| Compound | Space group | Theory | Relative energy vs. the C2221 polymorph [meV per atom] |
|---|---|---|---|
| hexagonal silica | P6_222 | PET-OMat-S (machine-learned potential) | 11.56 |